Computed values

When rhombohedral ordered AlP₀.₈₇₅As₀.₁₂₅ (R3m) ((0001) biaxial strain, ε = +1.5%) is calculated with PBE, the lattice constant a is 3.971 Å, the lattice constant c is 76.11 Å, the density is 2.433 g/cm³, the mean distance to the nearest neighbour is 2.392 Å, the shortest distance from As to its first shell of neighbours is 2.452 Å and the longest distance from As to its first shell of neighbours is 2.476 Å.